DFT results

1. FeBi2HfO6 (P21/c): PET-OMat-S (machine-learned potential) lowest zone-center optical phonon frequency (negative if imaginary) 32.12 cm^-1
2. hexagonal intermetallic Zr₆VGa₂ (P-62m): PBEsol lowest zone-center optical phonon frequency (negative if imaginary) 78.43 cm^-1
3. NaF3 (R-3m): SevenNet-l3i5 (machine-learned potential) lowest zone-center optical phonon frequency (negative if imaginary) 162.8 cm^-1
4. monoclinic CuAlSeTe (Cc): MACE-MPA-0+D3(BJ) (machine-learned potential) lowest zone-center optical phonon frequency (negative if imaginary) 53.93 cm^-1
5. monoclinic lanthanum zirconium niobium nitride (LaZrNbN₃) (P2₁/m): PBEsol lowest zone-center optical phonon frequency (negative if imaginary) 120.2 cm^-1
6. tetragonal ordered Sr₀.₈Ca₀.₂O (I4/m): rigid-ion Morse (force field) lowest zone-center optical phonon frequency (negative if imaginary) 126.1 cm^-1
7. Mg4ScZn5 (P4/mmm): MACE-MPA-0 (machine-learned potential) lowest zone-center optical phonon frequency (negative if imaginary) 55.69 cm^-1
8. orthorhombic intermetallic SrMg₂Au (Cmcm): MACE-MPA-0 (machine-learned potential) lowest zone-center optical phonon frequency (negative if imaginary) 46.63 cm^-1
9. Mg6In8Ga (R-3): PBEsol lowest zone-center optical phonon frequency (negative if imaginary) 31.74 cm^-1
10. Cu2HgSiS2Se2 (Fmm2): PET-OMAD-S (machine-learned potential) lowest zone-center optical phonon frequency (negative if imaginary) 35.21 cm^-1
11. Ni2B (Pnma): PET-OMat-S (machine-learned potential) lowest zone-center optical phonon frequency (negative if imaginary) 82.50 cm^-1
12. monoclinic iron palladium antimonide (Fe₂Pd₈Sb) (C2/m): PET-OMat-S (machine-learned potential) lowest zone-center optical phonon frequency (negative if imaginary) 66.77 cm^-1
13. V3SiC (Cmcm): PET-MAD-S 1.6 (machine-learned potential) lowest zone-center optical phonon frequency (negative if imaginary) 179.9 cm^-1
14. monoclinic intermetallic V₈Mo₃ (C2/m): PBEsol lowest zone-center optical phonon frequency (negative if imaginary) 166.8 cm^-1
15. tetragonal intermetallic LaY₂In₃ (P4/mmm): PBEsol lowest zone-center optical phonon frequency (negative if imaginary) 69.10 cm^-1
16. rhombohedral intermetallic Mg₃Ga (R-3m): PBEsol lowest zone-center optical phonon frequency (negative if imaginary) 57.48 cm^-1
17. monoclinic intermetallic TiPd₂Au₄ (C2/m): PET-OMAD-S (machine-learned potential) lowest zone-center optical phonon frequency (negative if imaginary) 81.16 cm^-1
18. tetragonal intermetallic Ca₄PtAu (P4/mmm): PET-OMat-S (machine-learned potential) lowest zone-center optical phonon frequency (negative if imaginary) 66.22 cm^-1
19. orthorhombic intermetallic Sc₆Ru₅Co (Immm): PBEsol lowest zone-center optical phonon frequency (negative if imaginary) 119.0 cm^-1
20. monoclinic tin platinum sulfide (Sn₃Pt₂S₁₀) (C2/m): rVV10 lowest zone-center optical phonon frequency (negative if imaginary) 36.26 cm^-1
21. orthorhombic intermetallic RuCo₄Ni₃ (Pmm2): PBEsol lowest zone-center optical phonon frequency (negative if imaginary) 83.95 cm^-1
22. rhombohedral Sc₂GeTe (R3m): PET-OMAD-S (machine-learned potential) lowest zone-center optical phonon frequency (negative if imaginary) 117.9 cm^-1
23. tetragonal ordered MgS₀.₈Se₀.₂ (I4/mmm): PBEsol lowest zone-center optical phonon frequency (negative if imaginary) 76.49 cm^-1, relative permittivity ε_r (electronic contribution, averaged over directions) 5.697, static refractive index n(0) averaged over directions 2.387, n_e − n_o -0.007
24. monoclinic SbSeO (C2): r2SCAN+D3(BJ) lowest zone-center optical phonon frequency (negative if imaginary) 61.99 cm^-1
25. trigonal barium ruthenium platinum oxide (BaRuPtO₆) (P312): PBEsol lowest zone-center optical phonon frequency (negative if imaginary) 88.45 cm^-1
26. orthorhombic intermetallic Zr₆IrCu₅ (Cmmm): PET-OMat-S (machine-learned potential) lowest zone-center optical phonon frequency (negative if imaginary) 27.77 cm^-1
27. monoclinic intermetallic Sc₂Pt₂Ga₃Al (Cm): SevenNet-0 (machine-learned potential) lowest zone-center optical phonon frequency (negative if imaginary) 42.46 cm^-1
28. tetragonal HfCuGeSi (P4/nmm): PBEsol lowest zone-center optical phonon frequency (negative if imaginary) 100.5 cm^-1
29. tetragonal intermetallic MgVRu₂ (P4/mmm): PET-MAD-S 1.6 (machine-learned potential) lowest zone-center optical phonon frequency (negative if imaginary) 120.0 cm^-1
30. trigonal intermetallic ScPd₂In₂ (P-3m1): PET-OMAD-S (machine-learned potential) lowest zone-center optical phonon frequency (negative if imaginary) 97.53 cm^-1
31. monoclinic V₂GeO₆ (C2/m): PBEsol lowest zone-center optical phonon frequency (negative if imaginary) 120.7 cm^-1
32. FeCo8 (I4/mmm): PET-OMat-S (machine-learned potential) lowest zone-center optical phonon frequency (negative if imaginary) 161.7 cm^-1